Calculated properties

[HSE06] Ba6MgZnO8 (R32, #155): calculated energy band gap = 3.44 eV
[HSE06] Mg4SeTe3 (I-42m), +1.6% biaxial strain in the (001) plane: calculated energy band gap = 2.99 eV
[revPBE0] Mn3ZnS2Te2 (Pm, #6), strained +1.2% in shear between [001] and [010]: calculated energy band gap = 2.90 eV
[PBEsol] CdHgTeSe (Cm, #8): calculated energy band gap = 0.00 eV
[MGGAC] beta-Y2Si2O7, -2% (001) biaxial strain: calculated energy band gap = 5.93 eV
[HSE03] Si7C (Pmm2, #25), -0.8% [100] uniaxial strain: calculated energy band gap = 0.00 eV
[evGW0@r²SCAN] CsPbBr3 (R-3c, #167), -1.5% (0001) biaxial strain: calculated energy band gap = 3.26 eV
[WC] Ta2MoN3 (R32): calculated energy band gap = 0.00 eV
[GFN1-xTB (tight binding)] Si3C2 (Cm, #8), +0.8% (001) biaxial strain: calculated energy band gap = 0.00 eV
[LDA+U] Cd2HgSeTe2 (Cm): calculated energy band gap = 0.00 eV
[PBEsol] Al4PAs3 (C2/m): calculated energy band gap = 0.00 eV
[optB88-vdW] LaNiGa3 (I4mm, #107): calculated energy band gap = 0.00 eV
[HISS] PdPt5Ag2 (Immm, #71), +0.8% [001] uniaxial strain: calculated energy band gap = 0.00 eV
[HSE06+D3(BJ)] Hg4TeSe3 (Pm, #6): calculated energy band gap = 0.70 eV
[HSE03] Zr2AgAl (Cmmm, #65): calculated energy band gap = 0.00 eV
[HSE06] δ-Ni2Al3: calculated energy band gap = 0.00 eV